Within r2SCAN meta-GGA, an ordered alloy with Al on 1 of 4 Ga sites in GaAs [F-43m] (neutral Ga3AlAs4 cell of symmetry P-43m) (remark: good to about 1 Å³) is found to have a solute-induced change in volume ΔV per atom of aluminum, referenced to the pure matrix of 0.2 Å³.